First-principles data

When the (10-10) surface of YRu2 (P63/mmc) is calculated with r2SCAN, the surface energy is 1.96 J/m2.

When the (100) surface of Cu15O16 (C2/m) is calculated with r2SCAN, the surface energy is 0.22 J/m2.

We ran r2SCAN on the (10$\bar{1}$1) face of Ge$_{23}$WN$_{32}$ (R$\bar{3}$m) (remark: may be polar) and found that its surface energy is 1.58 J/m2.

We ran r2SCAN on the (10-11) surface of Ni3RhTe8 (R-3) and found that its surface energy is 0.35 J/m2.

We ran r²SCAN+rVV10 on the (011) face of ScGe$_2$VSe$_6$ (F222) (remark: perhaps lowered by a distortion) and found that its surface energy is 0.38 J/m2.

We ran r2SCAN on the (012) face of CaLaAlTiO$_6$ (Pc) and found that its surface energy is 1.47 J/m2.

When the (100) face of Ba$_3$PbO$_5$ (P4/ncc) is calculated with r²SCAN+rVV10, the surface energy is 0.76 J/m2.

We ran r2SCAN on the (10-12) surface of hexagonal BaTiO3 (P63/mmc) and found that its surface energy is 1.30 J/m2.

We ran r2SCAN on the (101) face of Cu$_2$ZnHfTe$_4$ (I$\bar{4}$) and found that its surface energy is 0.22 J/m2.

When the (102) face of La$_2$GaAlN$_4$ (I$\bar{4}$) is calculated with r2SCAN, the surface energy is 1.21 J/m2.

We ran r²SCAN+rVV10 on the (103) face of CuHgZnAlTe$_4$ (I$\bar{4}$) and found that its surface energy is 0.52 J/m2.

We ran r²SCAN+rVV10 on the (112) face of GaGe$_2$Sb (I$\bar{4}$2d) and found that its surface energy is 0.79 J/m2.

We ran r²SCAN+rVV10 on the (211) face of Sr$_3$Zn$_3$Te$_2$O$_{12}$ (Ia$\bar{3}$d) (remark: may be polar) and found that its surface energy is 1.59 J/m2.

We ran r²SCAN+rVV10 on the (0001) face of NiB$_{36}$N$_{36}$ (P3m1) (spin polarisation off) and found that its surface energy is 0.21 J/m2.

We ran r²SCAN+rVV10 on the (10$\bar{1}$0) face of Rh$_2$SbTe (P$\bar{6}$m2) and found that its surface energy is 1.00 J/m2.

We ran r²SCAN+rVV10 on the (11$\bar{2}$0) face of ZnSi$_2$CN$_2$ (P6$_3$mc) and found that its surface energy is 2.44 J/m2.